Calculations on CeV4Si2N2 (space group Cmmm) with GGA-PBE yield a volume of 13.1 Å³/atom. With HSE06, we obtain for Cu3TaSeS3 (space group R3m) a volume of 20.8 Å³/atom. With r2SCAN+rVV10, we obtain for Ba2Rh4GaSn (space group P-3m1) a volume of 24.1 Å³/atom. With r2SCAN+rVV10, we obtain for Tl3SbSe3 (space group R3m) a volume of 30.4 Å³/atom. Calculations on Li2Ni3F8 (space group Pmna) with r2SCAN+U yield a volume of 11.1 Å³/atom. Calculations on EuHCl (space group R-3m) with GGA-PBE yield a volume of 24.9 Å³/atom. Calculations on Sr2IrH5 (space group P4/nmm) with GGA-PBE yield a volume of 14.1 Å³/atom. With r²SCAN, we obtain for Mn6Pt7Ga2 (space group I4mm) a volume of 15.3 Å³/atom.